First-principles data

At the r2SCAN shifted to the HSE06 gap level, Na3Sb3O6(AsO4)2 [No. 14] shows a long-wavelength index of refraction of 1.77, an optical permittivity ε_opt of 3.12, an index of refraction at 589 nm of 1.80, a long-wavelength birefringence of 0.032, an optical birefringence at 589 nm of 0.033 and a νd of 38.